DFT results

At the hybrid DFT (HSE06) level, hexagonal Dy₃Li₃Si₂Ge (P6̄2m) shows a magnetic moment of 1.7 Bohr magnetons per atom.
At the hybrid DFT (HSE06) level, cubic Cs₂KMoBr₆ (Fm3̄m) shows a magnetic moment of 0.3 Bohr magnetons per atom.
According to PBEsol+SOC, tetragonal manganese mononitride (I4/mmm) (-2% biaxial strain in the (100) plane) has a magnetic moment of 0.0 Bohr magnetons per atom.
According to DFT-PBEsol, Heusler FeCo₂Ga (+0.8% biaxial strain in the (001) plane) has a magnetic moment of 1.2 Bohr magnetons per atom. Experimentally, unstrained FeCo2Ga (Fm-3m) has a saturation moment per atom of 1.29 μB (at 4.2 or 5 K).
According to PBEsol+SOC, trigonal V₃S₂Se₄ (P3m1) has a magnetic moment of 0.3 Bohr magnetons per atom.
At the DFT-PBEsol level, monoclinic Li₄CoSn₂S₇ (C2) shows a magnetic moment of 0.2 Bohr magnetons per atom.
At the hybrid DFT (HSE06) level, trigonal HfVSe₃Te (P3m1) shows a magnetic moment of 0.2 Bohr magnetons per atom.
According to PBEsol+SOC, CoPd4Zn (P4/mmm) (at 3 GPa) has a magnetic moment of 0.4 Bohr magnetons per atom.
According to DFT (r2SCAN), tetragonal Fe₅Pt₄Ni₄ (I4/m) (at 8 GPa) has a magnetic moment of 1.5 Bohr magnetons per atom.
According to SOGGA, tetragonal Sr₂CuNiO₃Se (P4/nmm) has a magnetic moment of 0.1 Bohr magnetons per atom.
According to DFT (LDA), monoclinic Fe₁₀CoPd (C2/m) has a magnetic moment of 2.3 Bohr magnetons per atom.
According to TASK, cubic cesium nickel fluoride (Pm3̄m) (remark: not the ground state) has a magnetic moment of 0.4 Bohr magnetons per atom. In experiments on CsNiF3 (phase not stated), the saturation moment per atom is 0.12 μB (4.2 K, not the form ordering near 2.7 K).